Calculated properties

1. orthorhombic ZnSb(001) surface (space group Pbca): DFT (r2SCAN) VBM depth below vacuum 4.67 eV
2. elpasolite Cs2AgBiBr6: r²SCAN+rVV10 density ρ 4.97 g/cm3, decomposition energy (negative if stable) -5 meV/atom, cohesive energy of the solid 2.92 eV/atom
3. cubic Au (space group Im-3m): DFT (r2SCAN) net magnetization 0.00 μB/atom
4. rhombohedral ScTiN2 (space group R-3m): DFT (r2SCAN) line resistivity at 8 nm linewidth and 300 K (square cross-section, r2SCAN with any spin-orbit coupling correction) 28.5 μΩ·cm, τ_Drude (300 K, r2SCAN, SOC-corrected where applicable) 9.9 fs, phonon-limited resistivity at 77 K from the Ziman formula (r2SCAN, including any spin-orbit correction) 0.72 μΩ·cm, Drude plasma frequency from r2SCAN, SOC-corrected where applicable 5.74 eV, phonon-limited TCR at 300 K (r2SCAN, including any SOC correction) 0.490 % per K, ratio of worst-direction to best-direction resistivity in r2SCAN, after any SOC correction 1.06
5. LiVF4 (space group P21/c): hybrid DFT (HSE06) calculated smallest direct gap 3.58 eV
6. orthorhombic Ca3Zn3Ga2 (space group Cmcm): DFT (r2SCAN) net magnetization 0.00 μB/atom
7. tetragonal RbNi4As3 (space group P4/mmm), wavelength: 633, thickness: 10: PBEsol, for the best-conducting or the mean polarisation (remark: above a zero of ε1 at 3.75 eV that is too damped to count) lowest plasmon energy for the electric field along the most conductive direction or averaged over directions 13.57 eV
8. monoclinic Nb2O2(Se2O5)(SeO3)2 (space group Pc): DFT (r2SCAN) elastic shear modulus 24 GPa, tensile modulus 58 GPa
9. PtSiSb (space group Pbca): r²SCAN+rVV10 bulk elastic modulus 140 GPa
10. Mg2Te3O8 (space group C2/c): Meep, on r²SCAN with the gap of HSE06 efficiency η of a metalens zone (λ = 532 nm) 24 %
11. tetragonal Ba10Bi4O3 (space group I4/mmm): DFT (r2SCAN) bulk elastic modulus 37 GPa
12. orthorhombic In3AsP2 (space group Imm2), carriers: holes: HSE06 with spin-orbit coupling where it matters, at 300 K valence-band DOS effective mass md* from HSE06 0.52 m_0
13. cubic Ba2FeReO6 (space group Fm-3m): Meep, on r²SCAN wire-grid polarizer extinction ratio at 365 nm 5.4 dB, wire-grid transmission for the passed polarisation at 365 nm 86 %
14. MgHgTe2 (space group P-4m2), temperature: 300, mass of: Hg, mass: 112.4: Boltzmann equation in r²SCAN+rVV10, with Hg's mass set to 112.4 average lattice thermal conductivity at 300 K (BTE, r2SCAN) with the atomic mass of one element changed 1.46 W m⁻¹ K⁻¹, largest eigenvalue of κ_lat (r2SCAN, phonon BTE, T = 300 K, one element's mass altered) 1.57 W m⁻¹ K⁻¹, lattice thermal conductivity along the least conductive direction at 300 K (BTE, r2SCAN, one element's atomic mass modified) 1.25 W m⁻¹ K⁻¹, r2SCAN-BTE phonon thermal conductivity anisotropy factor (highest/lowest direction) at 300 K after changing the atomic mass of one element 1.26, orientationally averaged lattice thermal conductivity κl at 300 K with monoisotopic elements and mass substitution on one species (Peierls–Boltzmann equation, r2SCAN) 1.48 W m⁻¹ K⁻¹, mean phonon Γ/ω at 300 K (r2SCAN BTE, atomic mass of one species altered) 4.01 %
15. tetragonal CuAlGeS4 (space group I-4): hybrid DFT (HSE06) mean atomic volume 20.8 Å^3/atom
16. monoclinic TbSnO3Cl (space group C2/m): r²SCANh (remark: without LO-TO splitting) highest-frequency Γ mode without LO–TO splitting 734 cm⁻¹
17. tetragonal Hf3Tc2In (space group P4/mmm): the Boltzmann equation for a metal (on r²SCAN's electron-phonon coupling, with PBEsol's spin-orbit correction) electronic mean free path ℓ at T = 300 K from r²SCAN, with any spin–orbit coupling correction included 9.5 nm, phonon-limited electrical resistivity at 300 K 24.58 μΩ·cm, line resistivity at 8 nm linewidth and 300 K (square cross-section, r2SCAN with any spin-orbit coupling correction) 39.1 μΩ·cm, τ_Drude (300 K, r2SCAN, SOC-corrected where applicable) 14.7 fs, ratio of worst-direction to best-direction resistivity in r2SCAN, after any SOC correction 2.78, phonon-limited resistivity at 300 K along the most conductive direction (r2SCAN, with any spin-orbit correction) 19.33 μΩ·cm
18. LiAlTe2 (space group I-42d), temperature: 300, mass of: Li, mass: 107.9: Boltzmann equation in r²SCAN, with Li's mass set to 107.9 relative coherence contribution to the lattice thermal conductivity at 300 K (BTE, r2SCAN, one element's mass changed) 3.00 %, four-phonon contribution to the total scattering rate of heat-carrying phonons at 300 K with one element's mass modified (BTE, r2SCAN) 13.0 %, phonon MFP at 50% κL accumulation at 300 K from the r2SCAN BTE with the atomic mass of one element modified 110.7 nm, lattice thermal conductivity along the a axis at 300 K from the Boltzmann transport equation in r2SCAN with the atomic mass of one element changed 2.67 W m⁻¹ K⁻¹, κL along b at 300 K (r2SCAN, phonon BTE, modified mass for one element) 2.67 W m⁻¹ K⁻¹, κph ∥ c (300 K, phonon BTE, DFT-r2SCAN, modified mass for one element) 3.05 W m⁻¹ K⁻¹
19. Ca3Ti2O7 (space group Cmc21): the RPA on the rivals' mixture (on r²SCAN's orbitals) RPA energy relative to competing phases 7 meV/atom
20. orthorhombic SbO(AsO4) (space group P212121): DFT (r2SCAN) lattice thermal conductivity along the most conductive direction at 300 K (BTE, r2SCAN) 9.26 W m⁻¹ K⁻¹
21. SiSeS (space group C2/m), (20-1) surface: r²SCAN+rVV10 surface energy γ 0.13 J m⁻²
22. willemite (Zn2SiO4): r²SCAN with independent particles and HSE06's gap, at long wavelengths IPA birefringence Δn(0) in the static limit 0.019, static refractive index in the independent-particle approximation 1.67; vs expt.: size of the birefringence = 0.02 (rhombohedral), refractive index = 1.691 (willemite, at 589 nm)
23. AgHg2GaS4 (space group I-42m): hybrid DFT (HSE06) electronic part of the relative permittivity (εel) 6.71, frequency of the lowest Γ-point optical mode 31 cm⁻¹, highest optical phonon frequency for q → 0 including the nonanalytic term 356 cm⁻¹
24. α-Bi2O3: G₀W₀@r²SCAN calculated minimum direct G0W0 band gap without excitonic effects 3.66 eV
25. rhombohedral BaCd(CO3)2(01-12) surface (space group R-3): DFT (r2SCAN) surface energy γ 0.49 J m⁻²
26. hexagonal MnAl2Si (space group P63/mmc), anion: Si: DFT (r2SCAN) hydrolysis energy (forming SiH4) -2.74 eV per H₂O
27. rhombohedral YInO3(0001) surface (space group R-3): DFT (r2SCAN) surface energy γ 1.34 J m⁻²
28. Ho2Zn (space group I4/mmm): vdW-DF3-opt2 mean atomic volume 24.4 Å^3/atom
29. orthorhombic VZn2 (space group Cmmm): r²SCAN+rVV10 net magnetization 0.00 μB/atom
30. orthorhombic SrMgH4 (space group Cmc21): hybrid DFT (HSE06) calculated smallest direct gap 4.26 eV
31. cubic Ca3Ga2Ge3O12 (space group Ia-3d): HSE06, on the structure from r²SCANh HSE06 electronic dielectric constant 3.34
32. tetragonal CoCu3Al4 (space group P4/mmm): r²SCAN, harmonic ω_max (r2SCAN) 393 cm⁻¹, softest cell-doubling zone-boundary phonon in r2SCAN (imaginary frequencies given as negative) 59 cm⁻¹, upper-to-lower edge frequency ratio of the lowest phonon band gap (r2SCAN, 1 if no gap) 1.06, harmonic ρc_v(298 K) from r2SCAN 2.967 MJ/(m³·K)